Calculated properties

| Compound | Space group | System | Method | Remark | Result |
|---|---|---|---|---|---|
| m-ZrO$_{2}$ (space group P21/c) with substitutional Y at 6.25% and Gd at 6.25% of cation sites plus charge-compensating vacancies at 3.12% of O sites | - | stress-free, one quasi-random Zr28Y2Gd2O62 cell | r2SCAN+rVV10 | not checked against measurements | shortest pseudocubic lattice parameter 5.180 Å; intermediate pseudocubic lattice parameter 5.243 Å; largest of the three pseudocubic cell lengths 5.332 Å |
| 3C-SiC | F-43m | Nb on C's site, charge +1, Nb relaxed off the site, no free-carrier scattering, 1e20 defects/cm³ | HSE06 (partly with r2SCAN force constants) + T-matrix and Boltzmann transport | the same calculation in r2SCAN missed its lab check on dopants that give free carriers; the defect's scattering is probably a little low; from a small supercell, whose images affect the defect strongly | mean phonon-defect scattering rate τ⁻¹ at a frequency of 2 THz 1.3 ns⁻¹; mean phonon-defect scattering rate τ⁻¹ at a frequency of 3 THz 16 ns⁻¹; mean phonon-defect scattering rate τ⁻¹ at a frequency of 4 THz 420 ns⁻¹; mean phonon-defect scattering rate τ⁻¹ at a frequency of 6 THz 170 ns⁻¹; mean phonon-defect scattering rate τ⁻¹ at a frequency of 8 THz 210 ns⁻¹; mean phonon-defect scattering rate τ⁻¹ at a frequency of 12 THz 160 ns⁻¹ |
| dissociation of adsorbed SiCl$_{3}$I into adsorbed SiCl$_{3}$ and an adsorbed I atom on Si-terminated PtSi(011) (axes b < a < c) | - | - | RPBE//rev-vdW-DF2 | not checked against measurements | surface reaction energy ΔE, each adsorbate in its own cell -1.51 eV |
| lone Fe ad-atom directly on TiN(100), with no layer in between | - | - | rev-vdW-DF2 | the same calculation in r2SCAN+rVV10 missed its lab check on barriers | activation energy for adatom hopping along the easiest direction 0.353 eV |
| amorphous Ga-Zn oxide (Ga:Zn = 1:2) | - | O atom (bonded to 1 Ga and 3 Zn; 3.86 Å from the defect) at an O vacancy holding two H (charge +2; as one H on metal and a hydroxyl; the missing O was bonded to 2 Ga and 1 Zn; nearest metals Ga at 1.8 Å, Ga at 1.9 Å, Zn at 2.3 Å, Zn at 2.7 Å and Zn at 3.6 Å) | LAK on r2SCAN geometries | such values missed their lab check; a learned potential made the glass | C_Q (e²qQ/h) of ¹⁷O 3.41 MHz |
| gas-phase proton-transfer reaction ZrCl$_{4}$ + N$_{2}$H$_{4}$ → Zr(NH$_{2}$NH)Cl$_{3}$ + HCl | - | - | transition-state theory with Eckart tunneling on PW6B95-D3(BJ)//ωB97X-D3(BJ) | the same calculation in ωB97M-V missed its lab check on rates | log10 k at 100 °C (high-pressure limit, k in cm³ molecule⁻¹ s⁻¹) -16.1; log10 k at 200 °C (high-pressure limit, k in cm³ molecule⁻¹ s⁻¹) -15.5; log10 k at 300 °C (high-pressure limit, k in cm³ molecule⁻¹ s⁻¹) -15.0; log10 k at 400 °C (high-pressure limit, k in cm³ molecule⁻¹ s⁻¹) -14.7 |
| Al(C2H5)Cp adsorbed on Al/Rh-terminated RhAl(110) | - | - | rev-vdW-DF2 | - | minimum bond length from adsorbed-species aluminum to surface rhodium 2.51 Å; shortest aluminum-aluminum bond from adsorbate to surface 2.59 Å; minimum bond length from adsorbed-species carbon to surface rhodium 2.26 Å; minimum bond length from adsorbed-species carbon to surface aluminum 2.26 Å; r$_{max}$(Al–C), adsorbate-internal bonds 2.29 Å; longest C–C bond in the adsorbed species 1.54 Å |
| gaseous W(CH3O)F5 | - | - | ωB97X-D3(BJ) | - | μ 4.65 D |
| a single Ru adatom on Ta(110) with Au in a quarter of its top layer | - | - | transition-state theory on PBEsol with r2SCAN+rVV10's prefactor | not checked against measurements; the added element's arrangement is assumed | per-path rate constant for hopping in the lowest-barrier direction at 25 °C 6.2e-10 s⁻¹; per-path rate constant for hopping in the lowest-barrier direction at 100 °C 1.4e-05 s⁻¹; per-path rate constant for hopping in the lowest-barrier direction at 250 °C 1.2 s⁻¹; per-path rate constant for hopping in the lowest-barrier direction at 400 °C 670 s⁻¹ |
| zinc-blende InP | - | In monovacancy, charge -1, spin 1, about C2v symmetry, nucleus: P with 4 In at 2.56 to 2.57 Å, 4.09 Å from the atom with the most spin, mean of 4 alike | PBEsol on HSE06 geometries | a lower, rearranged state exists; the ground state is unsure | site spin magnetisation (Voronoi-cell integration) 0.046 electrons |
| Al adatom on a CrB-type HfAl(001) surface terminated by both Al and Hf atoms | - | ideal cut | DFT-PBEsol | not checked against measurements; this ideal face wouldn't be stable in equilibrium | effective formation energy, measured from the perfectly stoichiometric bulk crystal at 300 °C -0.17 eV |
| reduced-density amorphous InGaZnO$_{4}$ (ρ = 4.75 g cm⁻³) | - | In atom (bonded to 5 O; 2.63 Å from the defect) at interstitial H (charge -1; as H on metal; nearest metals Ga at 1.6 Å, In at 2.6 Å, Zn at 2.7 Å, In at 3.4 Å and Ga at 3.6 Å) | DFT-r2SCAN | such values missed their lab check, which had only other elements; a learned potential made the glass; usually not the lowest form at this charge | QCC C_Q for In-115 -211 MHz; EFG asymmetry parameter η 0.74 |
| reaction 2 Ni(PF3)4(g) + SiHCl3(g) + H2(g) → Ni2Si(s) + 8 PF3(g) + 3 HCl(g) | - | - | RPBE//rev-vdW-DF2 | this method missed its lab check, putting depositions too far uphill | reaction energy from total electronic energies 3.49 eV; ΔG at 200 °C with each gas at 1 bar -2.21 eV; ΔG at 300 °C with each gas at 1 bar -3.28 eV; ΔG at 400 °C with each gas at 1 bar -4.33 eV |
| AlCl4 adsorbed on NiAl(110) exposing both Al and Ni atoms | - | - | optB88-vdW//rev-vdW-DF2 | the same calculation in rev-vdW-DF2 missed its lab check | formation energy referenced to solid Al and gas-phase HCl and H$_{2}$ -5.80 eV |
| amorphous indium-gallium oxide (3:1 In:Ga) | - | O atom (bonded to 2 In and 1 Ga; to 3 In and 1 Ga without the defect; 2.60 Å from the defect) at interstitial H (charge +1; as a hydroxyl; nearest metals Ga at 2.3 Å, In at 2.6 Å, In at 2.8 Å, In at 3.0 Å and In at 3.0 Å) | DFT-r2SCAN | not checked against measurements; a learned potential made the glass; without the cell's charged background, about 0.2 eV higher per unit of positive charge; with the core hole its sign may differ | initial-state contribution to the O 1s binding energy shift from the average over O atoms in the defect-free film -0.56 eV; defect-induced initial-state shift in the O 1s binding energy of the same atom -0.64 eV |
| tetragonal Al$_{3}$Zr$_{5}$ | #140 | - | rev-vdW-DF2 | - | atomic volume 20.4 Å^3/atom |